First-principles data

Crystal  Symmetry  System  Method  Result
Ga4Y4O11  P1, triclinic  -  strained cells' levels (r²SCAN, without spin-orbit coupling)  deformation potential constant E1 for electrons 1.1 eV
Mo4Sc3  R-3m, rhombohedral  (01-15) face  r2SCAN  workfunction 3.67 eV
SrGeOSe2  P212121, orthorhombic  -  r²SCAN+rVV10  cell volume per atom 24.1 Å^3/atom
Ga2GeTe  I-42d, tetragonal  start: r²SCAN  GW (G0W0 from r²SCAN)  calculated electronic band gap 1.16 eV
Zn2TeS  R3m, rhombohedral  -  DD-RSH-CAM with spin-orbit coupling  calculated smallest vertical gap relative to the band gap Eg, both from DD-RSH-CAM 0.00 eV
MgSnP2  I-42d  temperature: 300, mass of: Mg, mass: 300.0  Boltzmann equation in r²SCAN, with Mg's mass set to 300  κl,avg (300 K, BTE, r2SCAN, mass of one element modified) 12.88 W m⁻¹ K⁻¹; maximum directional κL at room temperature from the r2SCAN phonon Boltzmann transport equation with one element's mass modified 13.45 W m⁻¹ K⁻¹; lowest directional κL at room temperature (r2SCAN, phonon BTE, mass of one element altered) 12.60 W m⁻¹ K⁻¹; lattice thermal conductivity anisotropy κ_max/κ_min at room temperature with one element's mass changed (BTE, r2SCAN) 1.07; orientationally averaged lattice thermal conductivity κl at room temperature with monoisotopic elements and mass substitution on one species (Peierls–Boltzmann equation, r2SCAN) 14.74 W m⁻¹ K⁻¹; mean relative phonon linewidth at room temperature (BTE, r2SCAN, one element's mass changed) 0.38 %
PTeO5  Pnma, orthorhombic  -  r2SCAN  a-axis plasma energy ħω_p 3.80 eV; plasma energy along the b direction 2.03 eV; ωp (E ∥ c) 0.36 eV
ReCs2Cl6  Fm-3m, cubic  gap: HSE06, wavelength: 589, thickness: 500  r²SCAN+rVV10  calculated Kane energy at the minimum direct band gap 0.01 eV